We ran PBEsol on HSE06 geometries on an Al-site vacancy in θ-alumina (charge +2, spin 3/2, on the Al site with 4 O at a mean 1.77 Å, about C1 symmetry, nucleus: O with 3 Al at 1.80 to 1.96 Å, 2.98 Å from the atom with the most spin) (remark: a lower, rearranged state exists; the state is in doubt; the ground state is unsure) and found that its Fermi contact hyperfine coupling a$_{iso}$ of ¹⁷O is -7.01 MHz, its anisotropic part b of the ¹⁷O hyperfine interaction (A∥ = a$_{iso}$ + 2b) is -21.9 MHz, its oxygen-17 quadrupole coupling constant (QCC) is -4.87 MHz and its N↑ − N↓ in the atom's Voronoi cell is 0.415 electrons.

We ran hybrid DFT (HSE06) on Hf on Si's site next to a vacancy of O in alpha-quartz SiO2 (P3221) (charge -1, spin 1/2, about C1 symmetry, nucleus: O with 1 Si at 1.58 Å and 1 Hf at 1.97 Å, 1.97 Å from the atom with the most spin) (remark: a lower, rearranged state exists) and found that its Fermi contact hyperfine coupling a$_{iso}$ of ¹⁷O is -0.63 MHz, its anisotropic part b of the ¹⁷O hyperfine interaction (A∥ = a$_{iso}$ + 2b) is -4.23 MHz, its oxygen-17 quadrupole coupling constant (QCC) is -2.46 MHz, its asymmetry parameter of the electric-field-gradient (EFG) tensor is 0.27, its N↑ − N↓ in the atom's Voronoi cell is 0.047 electrons and its local p-channel spin population (PAW-sphere projection) is 0.009 electrons.

We ran hybrid DFT (HSE06) on Hf-site Mn in m-hafnium oxide (charge +1, spin 2, about C1 symmetry, nucleus: O with 1 Mn at 1.86 Å and 2 Hf at 2.08 Å, 1.86 Å from the atom with the most spin) (remark: the ground state is unsure) and found that its Fermi contact hyperfine coupling a$_{iso}$ of ¹⁷O is 0.77 MHz, its anisotropic part b of the ¹⁷O hyperfine interaction (A∥ = a$_{iso}$ + 2b) is 4.09 MHz, its oxygen-17 quadrupole coupling constant (QCC) is -4.95 MHz, its asymmetry parameter of the electric-field-gradient (EFG) tensor is 0.41, its N↑ − N↓ in the atom's Voronoi cell is -0.035 electrons and its s-projected spin magnetization within the atom's PAW sphere is -0.001 electrons.

We ran PBEsol on HSE06 geometries on O-site N in anatase titanium dioxide (charge +2, spin 1/2, about Cs symmetry, nucleus: O with 3 Ti at 1.90 to 1.98 Å, 2.69 Å from the atom with the most spin, mean of 2 alike) (remark: this charge is never the stable one) and found that its Fermi contact hyperfine coupling a$_{iso}$ of ¹⁷O is -4.10 MHz, its anisotropic part b of the ¹⁷O hyperfine interaction (A∥ = a$_{iso}$ + 2b) is -3.07 MHz, its oxygen-17 quadrupole coupling constant (QCC) is -0.66 MHz and its N↑ − N↓ in the atom's Voronoi cell is 0.020 electrons.

When N on O's site in wurtzite ZnO (P63mc) (charge 0, spin 1/2, about Cs symmetry, nucleus: O with 4 Zn at 1.96 to 1.98 Å, 3.27 Å from the atom with the most spin, mean of 2 alike) is calculated with r²SCAN on HSE06 geometries (remark: its structure isn't quite that of the measured centre; in a test radical the isotropic part was over 25% off the all-electron value), the Fermi contact hyperfine coupling a$_{iso}$ of ¹⁷O is 1.11 MHz and the anisotropic part b of the ¹⁷O hyperfine interaction (A∥ = a$_{iso}$ + 2b) is -1.19 MHz.

We ran r²SCAN on HSE06 geometries on an oxygen divacancy in C-type yttrium oxide (charge -1, spin 1/2, about C2 symmetry, nucleus: O with 4 Y at 2.22 to 2.32 Å, 4.58 Å from the atom with the most spin, mean of 2 alike) (remark: in a test radical the isotropic part was over 25% off the all-electron value) and found that its Fermi contact hyperfine coupling a$_{iso}$ of ¹⁷O is -4.60 MHz and its anisotropic part b of the ¹⁷O hyperfine interaction (A∥ = a$_{iso}$ + 2b) is -1.01 MHz.

We ran PBEsol on HSE06 geometries on a vacancy of Ga next to a vacancy of O in β-Ga2O3 (C2/m) (charge 0, spin 1/2, on the Ga site with 4 O at a mean 1.84 Å and the O site with 3 Ga at a mean 1.91 Å, about Cs symmetry, nucleus: O with 2 Ga at 1.96 to 1.98 Å, with the most spin) and found that its Fermi contact hyperfine coupling a$_{iso}$ of ¹⁷O is -27.1 MHz, its anisotropic part b of the ¹⁷O hyperfine interaction (A∥ = a$_{iso}$ + 2b) is -107 MHz, its oxygen-17 quadrupole coupling constant (QCC) is -10.3 MHz and its N↑ − N↓ in the atom's Voronoi cell is 0.743 electrons.

When O-site N in hafnium silicate (HfSiO$_4$) (I4$_1$/amd, No. 141) (charge +3, spin 1, about C1 symmetry, nucleus: O with 1 Si at 1.63 Å and 2 Hf at 2.14 to 2.26 Å, 2.5 Å from the atom with the most spin) is calculated with r²SCAN on HSE06 geometries (remark: this charge is never the stable one; a lower, rearranged state exists; in a test radical the isotropic part was over 25% off the all-electron value), the Fermi contact hyperfine coupling a$_{iso}$ of ¹⁷O is -10.5 MHz and the anisotropic part b of the ¹⁷O hyperfine interaction (A∥ = a$_{iso}$ + 2b) is -5.59 MHz.

When O-site N in zircon (ZrSiO$_4$) (charge 0, spin 1/2, about Cs symmetry, nucleus: O with 1 Si at 1.63 Å and 2 Zr at 2.13 to 2.29 Å, 2.86 Å from the atom with the most spin, mean of 2 alike) is calculated with hybrid DFT (HSE06), the Fermi contact hyperfine coupling a$_{iso}$ of ¹⁷O is -2.41 MHz, the anisotropic part b of the ¹⁷O hyperfine interaction (A∥ = a$_{iso}$ + 2b) is -1.69 MHz, the oxygen-17 quadrupole coupling constant (QCC) is -2.83 MHz, the asymmetry parameter of the electric-field-gradient (EFG) tensor is 0.82, the N↑ − N↓ in the atom's Voronoi cell is 0.008 electrons and the local p-channel spin population (PAW-sphere projection) is 0.007 electrons.

When a pair made of Ga-site Al and a Ga-site vacancy in IGZO (InGaZnO$_4$) (P2/m, No. 10) (Ga and Zn ordered in rows, charge -2, spin 1/2, about Cs symmetry, nucleus: O with 1 Al at 1.83 Å and 2 Zn at 2.08 Å, with the most spin) is calculated with r²SCAN on HSE06 geometries (remark: in a test radical the isotropic part was over 25% off the all-electron value), the Fermi contact hyperfine coupling a$_{iso}$ of ¹⁷O is -90.7 MHz and the anisotropic part b of the ¹⁷O hyperfine interaction (A∥ = a$_{iso}$ + 2b) is -102 MHz.

We ran r²SCAN on HSE06 geometries on F on C's site next to interstitial O in 4H-SiC (P63mc) (4H polytype, charge 0, spin 1/2, on the quasi-cubic site of C, about Cs symmetry, nucleus: O with 2 Si at 1.64 to 1.65 Å, part of the defect, 2.79 Å from the atom with the most spin) (remark: probably depends on the cell's size; in a test radical the isotropic part was over 25% off the all-electron value) and found that its Fermi contact hyperfine coupling a$_{iso}$ of ¹⁷O is -47.4 MHz and its anisotropic part b of the ¹⁷O hyperfine interaction (A∥ = a$_{iso}$ + 2b) is -1.47 MHz.

When Hf-site Ga in ordered Hf$_{0.5}$Zr$_{0.5}$O$_2$ (Pc, No. 7) (polar orthorhombic phase, Hf and Zr in alternate (001) planes, charge -2, spin 1/2, about C1 symmetry, nucleus: O with 2 Zr at 2.06 to 2.16 Å and 1 Hf at 2.09 Å, 2.67 Å from the atom with the most spin) is calculated with r²SCAN on HSE06 geometries (remark: this charge is never the stable one; in a test radical the isotropic part was over 25% off the all-electron value), the Fermi contact hyperfine coupling a$_{iso}$ of ¹⁷O is -37.2 MHz and the anisotropic part b of the ¹⁷O hyperfine interaction (A∥ = a$_{iso}$ + 2b) is -3.63 MHz.